fluorine-functionalized amorphous HfO2 at a coverage of 6.7 F/nm², RuO4 adsorbed, slab cell with a surface area of 1.19 nm² by transition-state theory on optB88-vdW//r2SCAN+rVV10 (remark: not checked against measurements; one patch of a glass that a learned potential made; the slab has a lower form) → activation energy for molecular desorption from the Arrhenius equation at 250 °C 0.86 eV, 150 °C rate constant for desorption as the intact molecule, as log10(k/s⁻¹) 5.6, 250 °C rate constant for desorption as the intact molecule, as log10(k/s⁻¹) 7.6, 350 °C rate constant for desorption as the intact molecule, as log10(k/s⁻¹) 8.9, 450 °C rate constant for desorption as the intact molecule, as log10(k/s⁻¹) 9.8
model native oxide of W: a-WO3, 4.1 OH nm⁻², tetrakis(dimethylamido)hafnium adsorbed on a full inhibitor layer of trimethoxy(propyl)silane (bound by Si(nPr)(OMe)3 + H* → SiC5H13O2* + CH4O; 2.0 per nm²), less one molecule per cell,, slab cell with a surface area of 1.46 nm² by transition-state theory on optB88-vdW//r2SCAN+rVV10 (remark: not checked against measurements; one patch of a glass that a learned potential made; with estimated vibrations) → activation energy for molecular desorption from the Arrhenius equation at 250 °C 1.30 eV, 150 °C rate constant for desorption as the intact molecule, as log10(k/s⁻¹) 3.5, 250 °C rate constant for desorption as the intact molecule, as log10(k/s⁻¹) 6.5, 350 °C rate constant for desorption as the intact molecule, as log10(k/s⁻¹) 8.5
SiOCH, modeled as methylated amorphous SiO2 with 2.8 Si-CH3 and 1.4 OH per nm², thiophene adsorbed, slab cell with a surface area of 1.45 nm² by transition-state theory on r2SCAN+rVV10 (remark: not checked against measurements; one patch of a glass that a learned potential made; the slab may have a lower form) → activation energy for molecular desorption from the Arrhenius equation at 250 °C 0.44 eV, log10 of the frequency factor for molecular desorption in s⁻¹ at 250 °C 15.8, 150 °C rate constant for desorption as the intact molecule, as log10(k/s⁻¹) 10.5, 250 °C rate constant for desorption as the intact molecule, as log10(k/s⁻¹) 11.6, 350 °C rate constant for desorption as the intact molecule, as log10(k/s⁻¹) 12.2, 450 °C rate constant for desorption as the intact molecule, as log10(k/s⁻¹) 12.7
amorphous Si3N4 with 4.3 NH2 and 4.3 NH per nm², HfCl4 adsorbed on a full inhibitor layer of butanal (bound by butanal → C4H8O*; 0.9 per nm²), 1.16 nm² cell by transition-state theory on optB88-vdW//r2SCAN+rVV10 (remark: not checked against measurements; one patch of a glass that a learned potential made; the slab has a lower form; with estimated vibrations) → activation energy for molecular desorption from the Arrhenius equation at 250 °C 1.86 eV, 150 °C rate constant for desorption as the intact molecule, as log10(k/s⁻¹) -3.4, 250 °C rate constant for desorption as the intact molecule, as log10(k/s⁻¹) 0.9, 350 °C rate constant for desorption as the intact molecule, as log10(k/s⁻¹) 3.7
clean (110) facet of Mo, MoO2Cl2 adsorbed on a full inhibitor layer of acetylacetone (enol) (bound by Hacac → C5H7O2* + ½ H2; 3.3 per nm²), slab cell with a surface area of 1.54 nm² by transition-state theory on optB88-vdW//r2SCAN+rVV10 (remark: not checked against measurements; the adsorbed precursor is ionized, so this holds only at about one per cell; with estimated vibrations) → activation energy for molecular desorption from the Arrhenius equation at 400 °C 0.68 eV, 250 °C rate constant for desorption as the intact molecule, as log10(k/s⁻¹) 9.8, 400 °C rate constant for desorption as the intact molecule, as log10(k/s⁻¹) 11.3, 550 °C rate constant for desorption as the intact molecule, as log10(k/s⁻¹) 12.2
amorphous TiO2 surface bearing 4.1 OH groups per nm², tetrakis(dimethylamido)hafnium adsorbed on a full inhibitor layer of aniline (bound by aniline + OH* → C6H6N* + H2O; 2.7 per nm²), slab cell with a surface area of 1.46 nm² by transition-state theory on r2SCAN+rVV10 (remark: not checked against measurements; one patch of a glass that a learned potential made; with estimated vibrations) → activation energy for molecular desorption from the Arrhenius equation at 250 °C 2.21 eV, log10 of the frequency factor for molecular desorption in s⁻¹ at 250 °C 23.6, 150 °C rate constant for desorption as the intact molecule, as log10(k/s⁻¹) -2.8, 250 °C rate constant for desorption as the intact molecule, as log10(k/s⁻¹) 2.3, 350 °C rate constant for desorption as the intact molecule, as log10(k/s⁻¹) 5.7
clean (0001) facet of Ru, HfCl4 adsorbed on a full inhibitor layer of acetic acid (bound by AcOH → C2H3O2* + ½ H2; 7.6 per nm²), less one molecule per cell,, slab cell with a surface area of 1.57 nm² by transition-state theory on r2SCAN+rVV10 (remark: not checked against measurements; the inhibitors move aside, over an unknown barrier; with estimated vibrations) → activation energy for molecular desorption from the Arrhenius equation at 250 °C 1.25 eV, log10 of the frequency factor for molecular desorption in s⁻¹ at 250 °C 17.6, 150 °C rate constant for desorption as the intact molecule, as log10(k/s⁻¹) 2.7, 250 °C rate constant for desorption as the intact molecule, as log10(k/s⁻¹) 5.5, 350 °C rate constant for desorption as the intact molecule, as log10(k/s⁻¹) 7.4
Cu2O(100) surface bearing 5.6 bridging OH groups per nm², representing the native oxide of copper, MoCl5 adsorbed on a full inhibitor layer of aniline (bound by aniline + OH* → C6H6N* + H2O; 4.2 per nm²), less one molecule per cell,, slab cell with a surface area of 1.43 nm² by transition-state theory on HSE06-D3(BJ)//r2SCAN+rVV10 (remark: not checked against measurements; its electronic state is in doubt; the adsorbed precursor is ionized, so this holds only at about one per cell; with estimated vibrations) → activation energy for molecular desorption from the Arrhenius equation at 400 °C 1.81 eV, 250 °C rate constant for desorption as the intact molecule, as log10(k/s⁻¹) -1.2, 400 °C rate constant for desorption as the intact molecule, as log10(k/s⁻¹) 2.7, 550 °C rate constant for desorption as the intact molecule, as log10(k/s⁻¹) 5.1
clean (100) surface of TiN, RuO4 adsorbed on a full inhibitor layer of butylphosphonic acid (bound by BuPO3H2 → PC4H10O3* + ½ H2; 5.6 per nm²), slab cell with a surface area of 1.78 nm² by transition-state theory on r2SCAN+rVV10 (remark: not checked against measurements; the adsorbed precursor is ionized, so this holds only at about one per cell; with estimated vibrations) → activation energy for molecular desorption from the Arrhenius equation at 250 °C 0.73 eV, log10 of the frequency factor for molecular desorption in s⁻¹ at 250 °C 15.4, 150 °C rate constant for desorption as the intact molecule, as log10(k/s⁻¹) 6.6, 250 °C rate constant for desorption as the intact molecule, as log10(k/s⁻¹) 8.3, 350 °C rate constant for desorption as the intact molecule, as log10(k/s⁻¹) 9.4
clean (110) facet of W, MoO2Cl2 adsorbed on a full inhibitor layer of butanethiol (bound by BuSH → C4H9* + S* + ½ H2; 2.7 per nm²), less one molecule per cell,, slab cell with a surface area of 1.48 nm² by transition-state theory on optB88-vdW//r2SCAN+rVV10 (remark: not checked against measurements; with estimated vibrations) → activation energy for molecular desorption from the Arrhenius equation at 400 °C 3.52 eV, 250 °C rate constant for desorption as the intact molecule, as log10(k/s⁻¹) -15.9, 400 °C rate constant for desorption as the intact molecule, as log10(k/s⁻¹) -8.3, 550 °C rate constant for desorption as the intact molecule, as log10(k/s⁻¹) -3.6
clean (110) facet of Cu, butanethiol adsorbed, slab cell with a surface area of 1.08 nm² by transition-state theory on rev-vdW-DF2//r2SCAN+rVV10 (remark: this method missed its lab check on desorption) → activation energy for molecular desorption from the Arrhenius equation at 250 °C 0.98 eV, 150 °C rate constant for desorption as the intact molecule, as log10(k/s⁻¹) 5.7, 250 °C rate constant for desorption as the intact molecule, as log10(k/s⁻¹) 8.0, 350 °C rate constant for desorption as the intact molecule, as log10(k/s⁻¹) 9.5, 450 °C rate constant for desorption as the intact molecule, as log10(k/s⁻¹) 10.5
amorphous Ta2O5 surface bearing 4.7 OH groups per nm², HfCl4 adsorbed on a full inhibitor layer of aniline (bound by aniline + OH* → C6H6N* + H2O; 3.9 per nm²), slab cell with a surface area of 1.27 nm² by transition-state theory on HSE06-D3(BJ)//r2SCAN+rVV10 (remark: not checked against measurements; one patch of a glass that a learned potential made; the slab has a lower form; with estimated vibrations) → activation energy for molecular desorption from the Arrhenius equation at 250 °C 0.73 eV, 150 °C rate constant for desorption as the intact molecule, as log10(k/s⁻¹) 8.7, 250 °C rate constant for desorption as the intact molecule, as log10(k/s⁻¹) 10.4, 350 °C rate constant for desorption as the intact molecule, as log10(k/s⁻¹) 11.5
amorphous Al2O3 surface bearing 7.2 OH groups per nm², TiCl4 adsorbed, slab cell with a surface area of 1.11 nm² by transition-state theory on HSE06-D3(BJ)//r2SCAN+rVV10 (remark: not checked against measurements; one patch of a glass that a learned potential made; the slab has a lower form) → activation energy for molecular desorption from the Arrhenius equation at 250 °C 1.64 eV, 150 °C rate constant for desorption as the intact molecule, as log10(k/s⁻¹) -1.7, 250 °C rate constant for desorption as the intact molecule, as log10(k/s⁻¹) 2.0, 350 °C rate constant for desorption as the intact molecule, as log10(k/s⁻¹) 4.6, 450 °C rate constant for desorption as the intact molecule, as log10(k/s⁻¹) 6.4
clean silicon (100) surface with p(2×2) ordering of buckled dimers, SiH3Cl adsorbed, slab cell with a surface area of 1.18 nm² by transition-state theory on r2SCAN+rVV10 → activation energy for molecular desorption from the Arrhenius equation at 250 °C 0.37 eV, log10 of the frequency factor for molecular desorption in s⁻¹ at 250 °C 15.3, 150 °C rate constant for desorption as the intact molecule, as log10(k/s⁻¹) 10.8, 250 °C rate constant for desorption as the intact molecule, as log10(k/s⁻¹) 11.7, 350 °C rate constant for desorption as the intact molecule, as log10(k/s⁻¹) 12.3, 450 °C rate constant for desorption as the intact molecule, as log10(k/s⁻¹) 12.6